Calculated properties

Compound & Symmetry & Theory & Remark & net magnetic moment μ [μ_B/atom] \\
\hline
V2SiO4 & Imma & r²SCAN & - & 0.00 \\
trigonal ZrSe$_{4}$ & P-3m1, No. 164 & r²SCAN+rVV10 & - & 0.00 \\
SrCrSnAs2 & C2/m & r²SCAN & the magnetic order is undecided & 0.19 \\
wolframite-type manganese(II) molybdate & - & r²SCAN & - & 0.00 \\
rhombohedral cobalt(II) tellurite & R-3, No. 148 & r²SCAN+U+rVV10 & - & 0.00 \\
tetragonal Ti$_{3}$AuSb$_{5}$ & P4/mmm, No. 123 & r²SCAN+rVV10 & - & 0.17 \\
monoclinic CuMgAlTe$_{3}$ & P2$_{1}$/c, No. 14 & r²SCAN+rVV10 & - & 0.00 \\
monoclinic Ca$_{3}$RuO$_{5}$ & P2$_{1}$/c, No. 14 & r²SCAN & - & 0.00 \\